Simulation summary

Crystal; Case; Method; Mean length of its Al-O bonds to the surface (before the kick) [Å]; Initial Bader charge of the Al recoil atom [e]; Average Bader charge on the bonded O neighbours prior to recoil [e]
bare α-Al2O3(0001); recoil ejection of Al from the surface, kick 25° from the outward normal at a random open azimuth to the Al atom, which has 3 Al-O bonds to the surface and is outermost, 1.37 nm² cell at 0 K; r2SCAN; 1.69; 2.44; -1.64